DFT results

compound & case & theory & Q_Bader(Sr), mean [e] & Q_Bader(Hf), mean [e] & Q_Bader(O), mean [e] \\
\hline
Sr-doped m-HfO2 (P21/c), 3.12 cat% Sr, with 1.56% compensating O vacancies & clamped to the polar phase's (001) plane at -3% biaxial strain, in its own lowest orientation, one quasi-random Hf31SrO63 cell & r²SCAN+rVV10 & 1.58 & 2.71 & -1.36 \\